Simulation summary

Co2 Mn1 Pd1 in No. 11 by PBEsol => density 10.07 g cm⁻³, mean nearest-neighbor separation 2.416 Å, a 5.149 Å, length of lattice vector b 2.555 Å, lattice parameter c 7.444 Å, β (conventional cell) 109.9 °
Hf1 O4 Zr1 in No. 50 by LDA (remark: doubtful: it includes the strain energy of another functional's geometry) => E_form -3.87 eV per atom
Al2 La1 O6 Y1 in No. 155, at 8 gigapascals by mBJ => calculated energy band gap 5.13 eV
Ca1 O6 Sr1 Zr2 in No. 65 by PBE => E_form -3.26 eV per atom
Nb3 P5 Ta2 in No. 38 by PET-OMAD-S (machine-learned potential) => lowest Γ-point phonon frequency excluding acoustic modes (imaginary reported as negative) 99.36 cm⁻¹
rutile RuO2, biaxial ε_∥ = +1.2%, (001) plane by r2SCAN+rVV10 => near-Fermi-level density of states (DOS, window half-width ≈ 0.2 eV) 0.522 states/eV per atom
Al1 Fe2 Sb1 Y2 in No. 38 by RPBE (remark: doubtful: it includes the strain energy of another functional's geometry) => E_form -0.27 eV per atom
Hf1 S8 Sn1 Ti2 in No. 12 by PET-OMAD-S (machine-learned potential) => E_form -1.14 eV per atom
trigonal Se in No. 154, at 0.5 gigapascals by HSE06@PBE => calculated energy band gap 0.94 eV [measured: Se (P3121) at ambient pressure: band gap 1.8 eV (298 K)]
Mg4 O7 Zn3 in No. 44, +3% biaxial (010) strain at constant perpendicular cell length by PBE => conduction-band effective mass 0.25 mₑ
O2 Te1 Y2 in No. 139, biaxial ε_∥ = +2%, (001) plane by HSE06@PBE => calculated direct gap E_g,dir 2.984 eV
Nb3Mo3PtAl in Pmm2, -2.25% biaxial strain in the (100) plane, other dimensions held by PBE => calculated energy band gap 0.00 eV
Al1 N4 Y3 in No. 166, at the lattice parameters of Y3ScN4 by LDA => calculated energy band gap 0.45 eV
C3 Ti2 V1 in No. 71, biaxial ε_∥ = +1%, (100) plane by PBEsol => mean atomic volume 9.6 Å³/atom
Al2 N1 P1 in No. 166, under uniaxial strain of +0.75% in the [1-100] direction by AM05 => near-Fermi-level density of states (DOS, window half-width ≈ 0.2 eV) 0.205 states/eV per atom, mean Fermi speed 8.160 10⁵ m/s
Te2 W1, free-standing 2D crystal, uniaxial strain ε_yy = +2%, y in-plane and ⊥ shortest lattice vector by PBE => work function Φ 4.27 eV
Ba1 O6 Sr1 Ti2 in No. 123 by PBE => mean atomic volume 12.8 Å³/atom
N6 Nb3 Ta2 Ti1 in No. 156, biaxial ε_∥ = -1.6%, (0001) plane by PBEsol => near-Fermi-level density of states (DOS, window half-width ≈ 0.4 eV) 0.288 states/eV per atom, ΔE vs. the undeformed cell 13.61 meV atom⁻¹, mean in-plane stress (negative in compression) -13.09 GPa
Nb1 O6 Sc1 Sr2 in No. 123 by PBEsol => conduction-band effective mass 0.63 mₑ
Ge1 Si1 in No. 194 by PBEsol => near-Fermi-level density of states (DOS, window half-width ≈ 0.2 eV) 0.363 states/eV per atom, mean Fermi speed 11.16 10⁵ m/s, total-energy difference E − E_Cc 266.5 meV atom⁻¹
Al1 N3 Sc1 Y1 in No. 44, biaxial ε_∥ = +2.4%, (001) plane by PBEsol => directionally averaged hole effective mass (harmonic mean) 0.442 mₑ, ΔE vs. the undeformed cell 16.87 meV atom⁻¹, mean in-plane stress (negative in compression) 9.683 GPa
Mo3WS8, sheet by LDA => calculated energy band gap 1.83 eV
O2 Sn1 in No. 152 by mBJ => calculated energy band gap 3.61 eV [measured: O2 Sn1 (rutile, P42/mnm): band gap 3.6 eV (direct, low temperature)]
Cl3 Cs1 Pb1 in No. 62 by PBEsol => total-energy difference E − E_Pm-3m -9.70 meV atom⁻¹